First-principles data

With r²SCAN, we obtain for rhombohedral Sc₈As₃NS₃ in R3̄m, no. 166 a N quadrupolar coupling constant CQ (absolute value) of 0.142 MHz, a frequency of the uppermost N NQR line of 0.106 MHz, a zz component of the S electric-field-gradient tensor in its principal axis system of -1.38 ×10²¹ V/m², an EFG asymmetry (S) of 0.72, a S quadrupolar coupling constant CQ (absolute value) of 2.32 MHz and a frequency of the uppermost S NQR line of 1.26 MHz.